{"formula": "Ba4Si2Te5Se3", "sg": "P1", "xc": "r2SCAN+SOC", "intrinsic thermopower at 900 K [μV K⁻¹]": -105}
{"formula": "TmNiSb", "sg": "F-43m", "xc": "r2SCAN+SOC", "remark": "The undoped crystal's own electrons and holes change the coefficient by 10 μV/K or more up to 10¹⁹ per cm³ at 600 K and up to 10²⁰ at 900 K, and the second set's often at heavier doping and lower temperature too. Those values hang on the gap, and on giving electrons and holes the same relaxation time. In the DFT code and without spin-orbit coupling, HSE06 gives these bands a gap of 0.41 eV", "intrinsic thermopower at room temperature [μV K⁻¹]": 139, "intrinsic thermopower at 600 K [μV K⁻¹]": 62, "intrinsic thermopower at 900 K [μV K⁻¹]": 31}